We ran r²SCAN on SrBeSiO4 in No. 146 and found that its D_calc is 3.56 g/cm^3, its decomposition energy (negative if stable) is 22 meV per atom and its cohesive energy is 6.25 eV atom⁻¹.

When Sr2ZnP2 in No. 72 is calculated with r²SCAN, the D_calc is 4.01 g/cm^3, the decomposition energy (negative if stable) is -58 meV per atom and the cohesive energy is 3.48 eV atom⁻¹.